rhombohedral Nd15Al16O48 in R32 by r2SCAN (remark: 4f moments left out; the magnetic order is undecided) -> magnetic moment per atom 0.04 μB/atom
monoclinic Li6TaSb17O48 in C2 by HSE06 -> theoretical bandgap 2.53 eV
trigonal BaSiTeO6 in P312 by r²SCAN+rVV10 -> atomic volume 13.8 Å³/atom
orthorhombic HfTa2P in Cmcm by r2SCAN -> calculated density 13.83 g/cc, decomposition energy (negative if stable) 5 meV per atom, crystal binding energy relative to isolated atoms 7.20 eV atom⁻¹, total density of states (TDOS) at E_F 0.39 per eV per atom
tetragonal TiNi6Pt4ZnAl8 in P4/mmm by r2SCAN -> formation energy -0.77 eV atom⁻¹
monoclinic CsAlTe2 in C2/c by an optimally tuned hybrid (PBE-based) -> tuned short-range Hartree–Fock exchange fraction 41.6 %, spread Ω of the Wannier function used in the optimal tuning 3.04 Å²
tetragonal InAl4N5 in I-4, (120) surface plane by r2SCAN -> E_vac − E_VBM 5.57 eV
rhombohedral Rb2PbW3O12 in R32 by r2SCAN -> shear elastic modulus 47 GPa, E 119 GPa
trigonal Ba2Y9B12 in P321 by r²SCAN+rVV10 -> atomic volume 18.4 Å³/atom
orthorhombic BaMgTe2 in Pnma by HSE06 -> theoretical minimum vertical gap between the valence and conduction bands 2.34 eV, bandgap calculated with spin–orbit coupling (SOC) 2.13 eV
K2Ca4AuSnSb2 in I4/mmm by r²SCAN+rVV10 -> bulk modulus B_0 28 GPa
WCo6Ge in Fm-3m by r2SCAN -> calculated density 11.14 g/cc, decomposition energy (negative if stable) 206 meV per atom, crystal binding energy relative to isolated atoms 4.85 eV atom⁻¹, total density of states (TDOS) at E_F 0.95 per eV per atom
Ba2V3O8 in Pba2 by r²SCAN+U -> theoretical bandgap 0.98 eV
monoclinic Ba6Hf3O10(O2)2 in C2/m by r²SCAN+rVV10 -> magnetic moment per atom 0.00 μB/atom
monoclinic CuPSe2 in P2_1/c by r²SCAN+rVV10 -> atomic volume 21.8 Å³/atom
orthorhombic RePt in Pmma by r2SCAN -> calculated density 21.41 g/cc, crystal binding energy relative to isolated atoms 6.68 eV atom⁻¹, total density of states (TDOS) at E_F 0.804 per eV per atom